{"compound": "θ-Al₂O₃", "system": "(001) surface, thickness t = 22.0 Å", "method": "rigid-ion Morse (force field)", "surface energy [J/m2]": 2.5, "experiment": "Al2O3 (phase not stated): mean surface energy 0.905 J/m² (polycrystal)"}
{"compound": "eta-AuSn₄", "space_group": "Ccce, #68", "system": "(001) surface, thickness t = 6.5 Å", "method": "PBE", "density of states within about 0.2 eV of the Fermi level [states/eV per atom]": 0.531}
{"compound": "HfSiTe", "system": "Br_Te defect in a sheet, biaxial ε_∥ = +0.5%, doping level 1 in 8", "method": "PBEsol", "remark": "doubtful", "work function [eV]": 4.6}
{"compound": "CsAlS₂", "space_group": "C2/c, #15", "method": "r2SCAN", "mean distance from Al to its 4 nearest neighbours [Å]": 2.253}